DFT results

crystal; symmetry; system; functional; result
rhombohedral NiRuSi4; R-3m; -; PET-OMat-S (machine-learned potential); mean atomic volume 14.3 Å3/atom
tetragonal AuNi3PtZn3; P-4m2; (100) biaxial strain, ε = -0.8%; PET-OMat-S (machine-learned potential); mean atomic volume 13.3 Å3/atom
ZrSiGe2O8; P-1; -; rigid-ion Morse (force field); mean atomic volume 9.9 Å3/atom
PtPdSi; Pm; -; MACE-MPA-0 (machine-learned potential); formation energy from the elements -0.66 eV atom⁻¹
trigonal ordered In0.5Ga1.5BN3; P3m1; -; GGA-PBEsol; directionally averaged hole effective mass (harmonic mean) 0.749 m0
PdNi6Al; P4/mmm; +1.6% biaxial strain in the (001) plane; GGA-PBEsol; computed band gap Eg 0.00 eV
bcc niobium; -; -; TPSS; "density of states N(E) averaged over approximately EF ± 0.2 eV 1.500 states/eV per atom; ⟨vF⟩ 5.653 10⁵ m/s"
rhombohedral ordered AlP0.5As0.5; R3m; -; GW (G₀W₀@PBE); computed band gap Eg 2.05 eV